Crystal  Space group  System  Functional  Remark  Result
CrTiNa₂Se₄  P2/m  -  r2SCAN  -  lattice constant a 6.589 Å; lattice constant b 3.783 Å; lattice constant c 7.147 Å; density 4.522 g/cm³; mean distance to the nearest neighbour 2.685 Å; β of the conventional cell 107.8 °
LiBa2AgAs2  P-6m2  on the lattice of LiBa2AgP2  PBE0-1/3  -  calculated smallest direct gap 2.244 eV
magnesium germanium nitride  I4̄2d  -  PBEsol  -  elastic constant C33 176.9 GPa; elastic constant C44 136.1 GPa; highest zone-centre vibration of the computed cell 736.0 cm⁻¹; Poisson's ratio (Hill average) 0.284; longitudinal speed of sound in a polycrystal 7.721 km/s; transverse speed of sound in a polycrystal 4.242 km/s
VSr₃PO₈  R3m  -  PET-OMAD-S (machine-learned potential)  -  volume 13.2 Å³/atom
TaHfSi₂  P4/mmm  with the lattice vectors of HfTaAl₂  OFR2  doubtful  mean Fermi velocity 5.055 10⁵ m/s
CuRhLaCa  Amm2  -  r2SCAN  -  calculated band gap 0.00 eV
Zr₂SiN  R3̄m  -  PBEsol  -  elastic constant C13 144.3 GPa; elastic constant C33 236.8 GPa; elastic constant C44 57.73 GPa; Poisson's ratio (Hill average) 0.361; longitudinal speed of sound in a polycrystal 6.210 km/s; transverse speed of sound in a polycrystal 2.898 km/s
Al₄InSb₂P₃  Cm  -  r2SCAN  -  highest zone-centre vibration of the computed cell 428.0 cm⁻¹; energy of mixing from InAl4Sb5 and InAl4P5 in the Cm structure 50.94 meV/atom
Cr3Si  Fm-3m  +1.6% uniaxial strain along [001], other dimensions held  r2SCAN  doubtful  magnetic moment 0.50 μB/atom
InAlP2  P3m1  -  r2SCAN  -  lattice constant a 4.007 Å; lattice constant c 6.609 Å; density 3.680 g/cm³; mean distance to the nearest neighbour 2.415 Å; shortest distance from P to its first shell of neighbours 2.364 Å; longest distance from P to its first shell of neighbours 2.559 Å
CsRbO  F4̄3m  -  LAK  -  calculated smallest direct gap 2.263 eV
Cd₄Mg₂S₃Se₃  P3m1  at 4.5 gigapascals  HSE06  -  calculated band gap 2.23 eV
CsSrInI6  P312  -  PBEsol  -  formation energy -1.32 eV/atom
SrCa₃O₄  Cmmm  -  optPBE-vdW  -  hole mass (harmonic mean over directions) 0.877 m_e
HfTe  P63mc  -  SCAN  -  volume 26.8 Å³/atom
Ca2Zn2Sb2O  P63/mmc  -  PBEsol  -  elastic constant C13 32.64 GPa; elastic constant C33 82.84 GPa; elastic constant C44 33.56 GPa; Poisson's ratio (Hill average) 0.284; longitudinal speed of sound in a polycrystal 4.397 km/s; transverse speed of sound in a polycrystal 2.414 km/s